{"compound": "orthorhombic Au₄PbSiP₄", "space_group": "Amm2", "method": "GGA-PBEsol", "density of states within about 0.2 eV of the Fermi energy [states/eV per atom]": 0.270}
{"compound": "NiAs-type chromium monotelluride", "method": "HSEsol", "net spin moment [Bohr magnetons per atom]": 1.99, "experimental value": "saturation moment per atom = 1.15 μB (NiAs type)"}
{"compound": "monoclinic B₆N₅P", "space_group": "Cm", "system": "(001) biaxial strain, ε = -2.4%", "method": "GGA-PBE", "maximum first-shell bond length around phosphorus [Å]": 1.831, "lattice strain Δd/d_0 of the (001) planes [%]": 1.056}
{"compound": "Zn2SiGeP4", "space_group": "Pc", "system": "+3.6% biaxial strain in the (010) plane", "method": "GGA-PBEsol", "total energy per atom referenced to zero strain [meV/atom]": 27.20, "half-trace of the in-plane stress tensor (compression negative) [GPa]": 6.020}
{"compound": "ZrAg5Sn2", "space_group": "Pmm2", "system": "+2% biaxial strain in the (100) plane, other dimensions held", "method": "DFT-LDA", "density of states within about 0.2 eV of the Fermi energy [states/eV per atom]": 0.441, "total energy per atom referenced to zero strain [meV/atom]": 11.38, "half-trace of the in-plane stress tensor (compression negative) [GPa]": 4.616}
{"compound": "monoclinic Bi₄P₃Cl₃", "space_group": "C2/m", "system": "(001) biaxial strain, ε = -2.25%", "method": "PBE+D3(BJ)", "volume [A^3/atom]": 24.5}
{"compound": "trigonal barium strontium mercury antimonide BaSrHgSb₂", "space_group": "P3m1", "method": "PET-OMAD-S (machine-learned potential)", "lowest q = 0 optical phonon frequency ν_opt (minus sign if imaginary) [cm^-1]": 55.99}
{"compound": "orthorhombic Sr₂AlMnO₅F", "space_group": "Pmmm", "method": "MACE-MPA-0 (machine-learned potential)", "remark": "not the ground state", "lowest q = 0 optical phonon frequency ν_opt (minus sign if imaginary) [cm^-1]": 99.51}